Computed values

Task: estimate the DFT-PBEsol result for the (110) cubic Nb-Co-Ni-Al compound NbCoNiAl surface (F-43m) (film thickness 4.2 Å).
Answer: E_surf 2.13 J/m²

Q: What does HSE06+D3(BJ) give for substitutional Cd on the In site (Cd_In) in trigonal ordered In0.125Ga0.875Se0.75S0.25 (P3m1) (1 of 4 replaced) (remark: doubtful)?
A: The cell spin magnetic moment is 0.500 Bohr magnetons and the highest spin magnetic moment among all atomic sites is 0.127 Bohr magnetons.

Task: estimate the DFT-HSE06 result for the (10-10) trigonal Mg-In compound Mg7In2 surface (P-31m) (film thickness 9.5 Å).
Answer: computed bandgap 0.00 eV

Q: What does DFT-PBEsol give for the (010) monoclinic Rb2Cd2OSe2 surface (C2/m) (film thickness 10.6 Å)?
A: The computed bandgap is 1.52 eV.

Q: What does DFT-PBEsol give for the (10-10) surface of CsInBr3 (R-3) (9.4 Å film)?
A: The ionization potential is 5.51 eV.

Q: What does BEEF-vdW give for monoclinic lanthanum iron aluminum carbide La2Fe2Al2C (C2/m) (remark: doubtful: it includes the strain energy of another functional's geometry)?
A: The ΔE_f is -0.28 eV per atom.

Q: What does DFT-PBEsol give for substitutional Zr on the Y site (Zr_Y) in orthorhombic Y-Cu-Al compound YCu3Al2 (Cmcm) (1 of 4 replaced)?
A: The substitutional energy is 0.54 eV.

Task: estimate the DFT-r2SCAN result for a (11-20) film of IrRhZn4Si2 (about 8 Å thick, with Ru for the outermost Ir).
Answer: E_vac − E_F 4.81 eV

Task: estimate the N12 result for a slab model of the (100) surface of Ta-W-Mo compound Ta2WMo6 (around 12 Å in thickness, indices relative to the ordered structure's axes).
Answer: E_vac − E_F 3.62 eV

Task: estimate the vdW-DF3-opt1 result for a 2D sheet of rhombohedral hafnium platinum sulfide HfPt2S6 (R-3) (layer count 1).
Answer: electron affinity 4.81 eV

Q: What does DFT-HSE06 give for the (001) orthorhombic ordered PbS0.8Te0.2 surface (Immm) (film thickness 10.6 Å)?
A: The computed minimum vertical band gap is 0.164 eV.

Task: estimate the rVV10 result for a sheet of YFeF6 (C2/m) (2 layers).
Answer: electron affinity 7.08 eV

Q: What does DFT-r2SCAN give for substitutional Tl on the In site (Tl_In) in rhombohedral BiInO3 (bismuth indate) (R3c) (1 of 8 replaced)?
A: The substitutional energy is 2.76 eV.

Task: estimate the vdW-DF-cx result for tetragonal ordered Sr0.75Ca0.25Ag (P4/mmm).
Answer: mean density of states in a window of roughly ±0.4 eV centred on E_F 0.692 states/eV per atom

Q: What does SOGGA11 give for Hf substituting for Nb (next to 12 Co, 1 Nb and 3 Pt) in Nb3Co8Pt (P3m1) (1 in 9) (remark: not the ground state)?
A: The mean density of states in a window of roughly ±0.4 eV centred on E_F is 1.373 states/eV per atom, the spin polarisation of the electronic states near the Fermi level is -5.18 %, the cell spin magnetic moment is 4.038 Bohr magnetons and the highest spin magnetic moment among all atomic sites is 0.515 Bohr magnetons.

Task: estimate the DFT-HSE06 result for substitutional Nb on the Ta site (Nb_Ta) in rhombohedral K3TaSeTe3 (R3m) (1 of 4 replaced).
Answer: computed largest energy gap near the Fermi level 1.964 eV and computed HOMO-LUMO gap 1.964 eV

Q: What does HSEsol give for substitutional Cl on the O site (Cl_O) (1-fold site) in trigonal BaYP2O8 (P-3m1) (1 of 24 replaced)?
A: The mean density of states in a window of roughly ±0.4 eV centred on E_F is 0.473 states/eV per atom.

Task: estimate the HSEsol result for the (110) monoclinic thallium mercury bromide Tl2HgBr4 surface (C2/m) (film thickness 8.4 Å).
Answer: computed minimum vertical band gap 3.802 eV

Task: estimate the DFT-r2SCAN result for monoclinic ordered ZrMoSi0.75Ge0.25 (Pm).
Answer: average distance d_avg from Si to the 9 nearest atoms 2.701 Å and average distance d_avg from Ge to the 9 nearest atoms 2.733 Å

Q: What does DFT-r2SCAN give for the (001) monoclinic barium titanium sulfide BaTiS4 surface (C2/c) (film thickness 11.1 Å)?
A: The electron affinity is 3.90 eV.

Task: estimate the MGGAC result for substitutional Pb on the In site (Pb_In) in cubic Zr-Au-In compound ZrAuIn (F-43m) (1 of 8 replaced).
Answer: computed largest energy gap near the Fermi level 0.393 eV and computed HOMO-LUMO gap 0.000 eV

Q: What does DFT-PBEsol give for substitutional Ti on the Ga site (Ti_Ga) in hexagonal YGaO3 (P6_3cm) (1 of 6 replaced)?
A: The computed largest energy gap near the Fermi level is 3.088 eV and the computed HOMO-LUMO gap is 0.000 eV.

Q: What does r2SCAN+rVV10 give for orthorhombic molybdenum vanadium rhenium telluride Mo2VReTe8 (Imm2)?
A: The ΔE_f is -0.26 eV per atom.

Task: estimate the r2SCAN+SOC result for the (001) orthorhombic Sr-In-Bi compound SrIn2Bi surface (Pmmn) (film thickness 15.2 Å).
Answer: E_vac − E_F 3.19 eV